crystal & case & method & remark & valence band maximum at the Γ point with respect to the top-surface vacuum level [eV] & fraction of the VBM state localized on layer 1 from the bottom [%] & fraction of the VBM state localized on layer 2 from the bottom [%] & fraction of the VBM state localized on layer 3 from the bottom [%] & fraction of the VBM state localized on layer 4 from the bottom [%] & fraction of the VBM state localized on layer 5 from the bottom [%] \\
\hline
6L WSe$_{2}$ (AbA BcB AbA BcB CaC BcB) & sites lettered from the bottom, anions in capitals & r²SCAN+rVV10 & not checked against measurements & -5.051 & 1 & 7 & 16 & 33 & 35 \\